Computed values

According to r²SCAN+rVV10, an Al-on-Si substitution in BiSe₃Si (space group R-3, #148) (1 in 6) has a substitutional energy of -0.1 eV.
According to HSE06, Ge substituting for S in 2H-NbS2 (space group P63/mmc) (1 in 16) (remark: doubtful: it includes the strain energy of another functional's geometry) has a substitutional energy of 1.7 eV.